Computed values

Formula & Space group & Case & Method & Remark & Result \\
\hline
CaAg2S2 & P-3m1 & (11-20) surface, 10.3 Å film & MS2 & doubtful: it includes the strain energy of another functional's geometry & γ$_{surf}$ 0.66 J/m2 \\
La3In4Ge & I4/mcm & Sn substituting for In, 1 in 16 & PBEsol & - & electronic DOS in a window of about ±0.4 eV centered on the Fermi energy 0.629 states/eV per atom \\
β-Si3N4 & P63/m & Ir substituting for Si, 1 in 18 & WC & - & total spin magnetic moment of the cell 1 μB; largest on-site spin moment 0.394 μB \\
CaB$_2$C$_2$ & #140 & point defect $\mathrm{In_{Ca}}$, sublattice concentration 1/8 & PBEsol & - & ΔE$_{sub}$ 4.36 eV \\
Hf2NbTi2C5 & R-3m & Ag substituting for Ti, 1 in 8 & PBEsol & - & ΔE$_{sub}$ 7.46 eV \\
modified-fluorite ruthenium(IV) oxide & - & point defect $\mathrm{Se_{Ru}}$, 6.25% Se doping & HSE06 & - & electronic DOS in a window of about ±0.4 eV centered on the Fermi energy 0.270 states/eV per atom \\
Na$_2$SnF$_6$ (sodium hexafluorostannate) & #162 & point defect $\mathrm{Hg_{Na}}$, sublattice concentration 1/6 & r²SCAN+rVV10 & - & ΔE$_{sub}$ 5.25 eV \\
Ca2ZnNAs & P21/m & (010) surface, 5.7 Å film & WC & doubtful: it includes the strain energy of another functional's geometry & γ$_{surf}$ 1.25 J/m2 \\
AuLiS$_2$ & #12 & point defect $\mathrm{P_{S}}$, 12.5% P doping & rev-vdW-DF2 & doubtful: the moment doesn't fit the electron count, so bands are partly filled on this k-mesh & total spin magnetic moment of the cell 0.593 μB; largest on-site spin moment 0.165 μB \\
SnSc$_2$MgO$_6$ & #164 & - & HSEsol & - & theoretical lowest direct bandgap 1.858 eV; directionally averaged hole effective mass (harmonic mean) 1.856 m₀ \\
Ag$_3$KTe$_2$(100) & #12 & d$_{slab}$ = 15.7 Å & r2SCAN & - & IP 4.08 eV \\
Nb$_3$Fe$_3$SO$_{11}$ & #1 & close dopant pair & r2SCAN & not the ground state & theoretical max. energy gap near E$_F$ 0.331 eV; theoretical energy gap between occupied and unoccupied states 0.025 eV \\